Simulation summary

monoclinic bismuth niobate (C2/c, monoclinic), Sn_{Nb} defect, 1 of 4 replaced by r2SCAN+D3(BJ)-ATM -> theoretical widest gap near the Fermi level 2.850 eV, theoretical gap between filled and empty levels 0.000 eV; vs experiment: undoped BiNbO4 (phase not stated): band gap 2.6 eV
trigonal MnTlAsI₆ (P312, trigonal) by r²SCAN -> theoretical widest gap near the Fermi level 1.762 eV, theoretical gap between filled and empty levels 1.762 eV